Crystal	System	Functional	Remark	Result
a stack of SiO2 on Si3N4 (model 2)	interface 2	HISS	one small model of the interface; the same calculation in HSE06 missed its lab check	valence band maximum of amorphous Si3N4 relative to that of amorphous SiO2 2.86 eV; ΔEC = EC(a-SiO2) − EC(a-Si3N4) 0.41 eV
monolayer of SnSe2 atop a polar In2S3 monolayer isostructural with α-In2Se3	1×1 SnSe2 on the octahedral side of a 1×1 polar layer, the latter strained to match with its dipole pointing away from the interface	r2SCAN+rVV10	not checked against measurements	VB offset (positive when the SnSe2 edge lies above the polar layer's) 0.968 eV; valence band edge Ev of SnSe2 referenced to the vacuum level beneath the polar layer -4.734 eV; conduction band offset ΔEc (SnSe2 minus polar layer) 0.395 eV; EC of SnSe2 relative to E_vac on the polar-layer side of the stack -3.615 eV
monolayer GaSe-type AlS on a polar monolayer of CuInP2S6	√3×√3 on 1×1 cells, rotated by 30°, the polar layer strained to fit, the polar layer's dipole away from GaSe-type AlS, which lies on its side without the Cu	rev-vdW-DF2 with spin-orbit coupling	not checked against measurements	valence band offset (GaSe-type AlS's edge minus the polar layer's) 0.106 eV; valence band edge of GaSe-type AlS relative to the vacuum below the polar layer -5.943 eV; conduction band offset (GaSe-type AlS's edge minus the polar layer's) 0.700 eV; conduction band edge of GaSe-type AlS relative to the vacuum below the polar layer -3.867 eV
monolayer of BN atop a polar Al2Se3 monolayer isostructural with α-In2Se3	√7×√7 on √3×√3 cells, rotated by 11°, the polar layer strained to fit, the polar layer's dipole towards BN, which lies on its fourfold side	rev-vdW-DF2	not checked against measurements	VB offset (positive when the BN edge lies above the polar layer's) -1.079 eV; valence band edge Ev of BN referenced to the vacuum level beneath the polar layer -7.843 eV